1. bare Si(100), with buckled dimers (p(2×2)), Si atom (in Cl2Si; bonded to 2 Cl, and to 2 Si of the surface) of the adsorbed product of the step SiCl3* → SiCl2* + Cl* (earlier: Si2Cl6 dissociates at its bond to SiCl3; SiCl3 = trichlorosilyl), coverage 0.85 per nm²: HSE06 ΔSCF on r2SCAN+rVV10 geometries (remark: not checked against measurements; the product may have lower forms) Si 2p3/2 XPS chemical shift referenced to the Si atom bonded to Si and 3 Cl in the free Si2Cl6 molecule -2.99 eV